{"formula": "hydroxylated (101) face of α-cristobalite SiO2 with 4.9 OH nm⁻² present as single silanols", "case": "band of the bend of CH bonded to two O (mixed with the O-C stretch of CH bonded to two O; the higher in wavenumber of 2 such; one mode per cell) at the reacting site after the step O-HfCl3* + HCOOH → O-HfCl2(O2CH)* + HCl (earlier: HfCl4 binds at O-H and loses Cl as HCl), in-plane cell area of 1.6 nm²", "xc": "DFT-PBEsol", "remark": "not checked against measurements; another conformer than in r2SCAN+rVV10; the product may have lower forms; rough, from few k-points", "total in-plane IR intensity per cell (both components added) [km/mol]": 45}